DFT results

According to r2SCAN+D3(BJ), Ta2TiSi3C6 (space group P3m1) has an average volume per atom of 11.9 Å³ per atom.
At the r2SCAN level, triclinic CsVOBrCl$_3$ (space group P1) (+1% (100) biaxial strain) shows an average volume per atom of 29.4 Å³ per atom.